## amorphous Si3N4 with surface densities of 4.3 NH2 and 4.3 NH per nm², reaction MoF6 → MoF5* + F* at a full inhibitor layer of acetic acid (bound by AcOH + NH2* → C2H3O2* + NH3; 4.3 per nm²), less one molecule per cell,, 1.16 nm² cell
r²SCAN+rVV10 results
remark: one patch of a glass that a learned potential made; the slab has a lower form
Bader charge of the reacting Si atom at the transition state: 3.22 e
Bader charge of the reacting N atom at the transition state: -1.62 e
Bader charge of the reacting Mo atom at the transition state: 3.06 e
Bader charge of the reacting F atom at the transition state: -0.81 e

## hydroxylated α-cristobalite SiO2(101) surface with a single-silanol density of 4.9 OH/nm², etch step (*O)3Si(OH) + HCl(g) + H2O(g) → (*O)3SiCl + H2O(g) + H2O(g) (HCl replacing OH, with H2O as the proton's relay), 1.63 nm² cell
r²SCAN+rVV10 results
remark: the saddle covers only a later part of the step
Bader charge of the reacting Si atom at the transition state: 3.29 e
Bader charge of the reacting Cl atom at the transition state: -0.77 e

## hydroxylated m-ZrO2(-111) with 4.5 bridging OH/nm², reaction C3H9Si* + H2O → C3H10OSi + H* at a full inhibitor layer of (dimethylamino)trimethylsilane (bound by SiMe3(NMe2) + H* → SiC3H9* + C2H7N; 3.0 per nm²), 1.33 nm² cell
r²SCAN+rVV10 results
Bader charge of the reacting Si atom at the transition state: 3.00 e
Bader charge of the reacting H atom at the transition state: 0.59 e

## clean copper (111) surface, reaction C3H7Cl2Si* + H2O → C3H8Cl2Si + OH* at a full inhibitor layer of trichloro(propyl)silane (bound by Si(nPr)Cl3 → SiC3H7Cl2* + Cl*; 2.0 per nm²), 1.48 nm² cell
r²SCAN+rVV10 results
Bader charge of the reacting Si atom at the transition state: 2.25 e
Bader charge of the reacting O atom at the transition state: -1.15 e
Bader charge of the reacting H atom at the transition state: -0.03 e

## adsorbate-free W(110), reaction SiH3* → SiH2* + H* (further dissociation; following SiH4 → SiH3* + H*; the grafted Si is bonded to three W of the surface), 1.13 nm² cell
r²SCAN+rVV10 results
Bader charge of the reacting Si atom at the transition state: 0.90 e
Bader charge of the reacting H atom at the transition state: -0.36 e

## bare Ir(111), reaction Cl* + SiMe3* → SiMe3Cl (ligand's removal by a reducing agent's fragment; following SiMe3Cl → SiMe3* + Cl*; the grafted Si is bonded to one Ir of the surface), 1.02 nm² cell
r²SCAN+rVV10 results
Bader charge of the reacting Si atom at the transition state: 2.65 e
Bader charge of the reacting Cl atom at the transition state: -0.54 e

## hydrogen-terminated 4H-SiC(0001) surface, reaction AlCH3(g) + H* → AlH(CH3)* (insertion in a surface bond) at a surface Si atom, 0.98 nm² cell
r²SCAN+rVV10 results
Bader charge of the reacting Si atom at the transition state: 2.67 e
Bader charge of the reacting H atom at the transition state: -0.88 e
Bader charge of the reacting Al atom at the transition state: 1.15 e

## amorphous Al2O3 with 7.2 OH per nm², reaction O-[C3H9Si]* + MoO2Cl2 → O-MoOCl2(O[C3H9Si])* at a full inhibitor layer of chlorotrimethylsilane (bound by SiMe3Cl + H* → SiC3H9* + HCl; 2.7 per nm²), 1.11 nm² cell
r²SCAN+rVV10 results
remark: one patch of a glass that a learned potential made; the slab has a lower form
Bader charge of the reacting Si atom at the transition state: 3.02 e
Bader charge of the reacting Mo atom at the transition state: 2.56 e